As2FeGaO6 [R3m, rhombohedral] by HSE03 (remark: not the ground state) => largest atomic spin magnetic moment 4.204 Bohr magnetons
Hf2ZrTiO8 [P-4m2], 1 + 1 superlattice by HSEsol => calculated energy gap 3.79 eV
platinum diselenide, isolated sheet, bilayer, 180° twist, Se above subsurface Se by hybrid DFT (HSE06) (remark: doubtful) => CBM depth below vacuum 4.41 eV
MgCdZn2O4 [P4/mmm, tetragonal], 1/1 SL by SevenNet-l3i5 (machine-learned potential) => volume 11.1 A^3/atom
In4Sb3P [P-43m, cubic] by DFT (r2SCAN) => formation enthalpy -0.24 eV/atom
InGaS2, isolated sheet by PBE+D3(BJ) (remark: doubtful) => valence band maximum below the vacuum level 6.55 eV
ZrSSe, isolated sheet by PBE+D3(BJ) => CBM depth below vacuum 5.15 eV
CrMoNi6 [P2_1/m, monoclinic], 2/2 SL by DFT (PBE) (remark: not the ground state) => volume 11.5 A^3/atom
gallium selenide, isolated sheet by PET-OMat-S+D3(BJ) (machine-learned potential) => formation enthalpy -0.50 eV/atom
SnS2, sheet, two layers, turned 180°, S over S by PBE+D3(BJ) => CBM depth below vacuum 5.27 eV
CuNiInSb [P2_1, monoclinic], 2/2 SL by DFT (PBE) => average nearest-neighbor distance around Ni (CN = 9) 2.683 Å
Sc2TaNbO8 [Cmmm], 2 + 2 superlattice by DFT (PBE) => electron band mass 0.99 m_0
silver tantalate [R-3c, rhombohedral] by DFT (PBE) => calculated energy gap 1.88 eV
gadolinium scandate [P3m1, trigonal], 1/1 SL by RPBE+U => total magnetic moment per atom 1.40 μ_B/atom
HfMoCN [P-3m1, trigonal], 2/2 SL by DFT (PBE) => C33 524.0 GPa, C44 145.5 GPa, polycrystalline Poisson's ratio ν (Hill average) 0.276, longitudinal sound velocity vl (polycrystalline) 6.455 km s⁻¹, isotropic aggregate VS 3.590 km s⁻¹, Debye temperature from elastic wave velocities 527.3 K
HfSn3S8 [R-3m, rhombohedral] by DFT (PBEsol) => volume 23.0 A^3/atom